According to GGA-PBE, spinel ZnGa2O4 (Fd-3m) has a calculated least direct gap of 2.51 eV.
According to PBE0, tetragonal TlS (I4/mcm, #140) has a calculated least direct gap of 2.25 eV. Experimentally, TlS (TlS II, α-NaFeO2 type, R-3m) has an optical gap of 1.0 eV (298 K, high-pressure phase retained at ambient pressure, uncertainty 0.1 eV, optical absorption).
At the evGW0 level, B2 CsI (using the r2SCAN-rVV10 relaxed structure) shows a calculated least direct gap of 6.67 eV. Measurements on CsI (Pm-3m) find a band gap of 6.2 eV.
According to HSEsol, SrCd2Sb2 (P-3m1) has a calculated least direct gap of 0.64 eV.
According to r2SCANh, double perovskite Ba2ZnWO6 (at the r2SCAN geometry) has a calculated least direct gap of 4.34 eV.
At the HISS level, rhombohedral SbI3 (R-3) (on the r2SCAN+rVV10 structure) shows a calculated least direct gap of 2.80 eV. As measured, SbI3 (R-3) has a band gap of 2.2 eV.
According to DFT-LDA, K2CuGa3Se6 (C2/c, #15) has a calculated least direct gap of 1.29 eV.
According to r2SCANh, H3PO4 (P21/c, #14) has a calculated least direct gap of 7.66 eV.